Simulation summary

Q: What does r2SCAN-D4/SMD//B3LYP-D4 give for H2F3⁻ attack on a Si(OSiH3)2F-OSiH3 cluster representing SiO2 with Si–O bond rupture in aqueous medium (3 additional explicit water molecules, 1 M etchant, associative pathway, not the lowest path found) (remark: this method missed its lab check)?
A: The Gibbs energy barrier at 25 °C (largest rise from the reactants or any minimum reached first) is 47.8 kJ/mol.